Computed values

| Formula | System | Theory | Remark | Unrelaxed (vertical) level for charge -1→0, measured up from the VBM of monoclinic HfO2 [eV] | Relaxation energy after the vertical transition from charge -1 to 0 [eV] | Configuration-coordinate difference ΔQ between the 0 and -1 charge states [amu^½ Å] |
|---|---|---|---|---|---|---|
| a regular Si atom (as a self-trapping site) near the interface of monoclinic HfO2(001) on amorphous SiO2 | 0.6 Å into the amorphous SiO2 from interface 1, at a site bonded to 4 O | HSE | one site in one model; a metastable level; the carrier is trapped on other atoms nearby; this method missed its lab check | 4.49 | 1.19 | 3.4 |